Simulation summary

We ran RPBE//r2SCAN+rVV10 on the reaction Ru(tmm)(CO)3 → Ru(tmm)(CO)2* + CO* (Ru(tmm)(CO)3 = tricarbonyl(trimethylenemethane)ruthenium) on clean TiN(100) (in-plane cell area 1.16 nm²) (remark: not checked against measurements) and found that its ΔE_rxn (separated reactants → adsorbed products, surface annealed) is 0.81 eV.
We ran RPBE//rev-vdW-DF2 on the elementary step CHCO* + * → CH* + CO* on W(110) (remark: not checked against measurements) and found that its Δ_rE for separately adsorbed species is -0.38 eV.
When the bond scission of adsorbed HCN that gives CH* and N* on iridium (111) is calculated with r2SCAN+rVV10//rev-vdW-DF2 (remark: not checked against measurements), the Δ_rE for separately adsorbed species is -0.99 eV.
When the bond scission of adsorbed CH₂CHCHCH₂O that gives CH₂CHCHCH₂* and O* on ruthenium (101̄1) is calculated with rev-vdW-DF2 (remark: not checked against measurements), the Δ_rE for separately adsorbed species is -0.82 eV.
When the dissociation step MoO₂(HBr)(NH)(ad) → MoO₂(NH)(ad) + HBr(ad) on β-Mo₂N(001) with mixed Mo/N termination is calculated with r2SCAN+rVV10//rev-vdW-DF2 (remark: this method puts whole depositions too far uphill), the Δ_rE for separately adsorbed species is -0.19 eV.
We ran optB88-vdW//rev-vdW-DF2 on the surface reaction SiH₄_ads + I_ads → SiH₃_ads + HI_ads on Si-terminated NbSi₂(101̄2) (remark: not checked against measurements) and found that its Δ_rE for separately adsorbed species is 1.15 eV.
When the reaction O-H* + Ru(acac)2(CO)2 → O-Ru(acac)(CO)2* + Hacac (Ru(acac)2(CO)2 = bis(acetylacetonato)dicarbonylruthenium) at a full inhibitor layer of (dimethylamino)trimethylsilane (bound by SiMe3(NMe2) + H* → SiC3H9* + C2H7N; 0.7 per nm²) on SiOCH model surface of methylated a-SiO₂ (2.8 Si-CH₃/nm², 1.4 OH/nm²) (in-plane cell area 1.45 nm²) is calculated with HSE06-D3(BJ)//r2SCAN+rVV10 (remark: not checked against measurements; one patch of a glass that a learned potential made; the slab may have a lower form), the reaction energy before product desorption, relative to the separated reactants is 0.21 eV and the energy of the separated products relative to the separated reactants is 1.38 eV.
When the cyclo[CH₂CH₂CH₂CH₂CH₂CH](a) → cyclo[CH₂CH₂CH₂CH₂CHCH](a) + H(a) step on a Mo₃Si(110) slab with Si termination is calculated with optB88-vdW//rev-vdW-DF2 (remark: not checked against measurements), the Δ_rE for separately adsorbed species is 0.95 eV.
When the reaction CoCp(CO)2* + O* → CoCp(CO)* + CO2* on Co(0001) is calculated with optB88-vdW//rev-vdW-DF2 (remark: this method puts whole depositions too far uphill), the Δ_rE for separately adsorbed species is 0.82 eV.
We ran rev-vdW-DF2//r2SCAN+rVV10 on the reaction SiH2CH3* + H* → SiH2* + CH4(g) (elimination from an adsorbed fragment; the group's CH3 leaves with the other site's H) at neighbouring atoms of two dimers in one row (Si-SiH2CH3 and Si-H) on otherwise H-saturated Si(001)(2×1) (in-plane supercell area 2.36 nm²) (remark: not checked against measurements) and found that its reaction energy to separated products at the most favourable site found is 0.91 eV.
We ran ωB97M-V//r2SCAN+rVV10 on the reaction [C4H7O2]* + HfCl4 → Cl* + [C4H7O2]HfCl3 at a full inhibitor layer of butanoic acid (bound by nPrCOOH + NH2* → C4H7O2* + NH3; 4.3 per nm²) on amorphous Si3N4 with 4.3 NH2 and 4.3 NH per nm² (1.16 nm² cell) (remark: not checked against measurements; its edge-sharing tetrahedra may be unusually reactive; one patch of a glass that a learned potential made; the separated products may be too high; the slab has a lower form) and found that its energy of the separated products relative to the separated reactants is 0.30 eV.
When the reaction Al(CH3CH(CH2)CH3)(acac)* → Al(acac)* + CH3CH(CH2)CH3* on Al-terminated RuAl(100) (acac: acetylacetonate) is calculated with optB88-vdW//rev-vdW-DF2 (remark: this method puts whole depositions too far uphill), the Δ_rE for separately adsorbed species is 0.74 eV.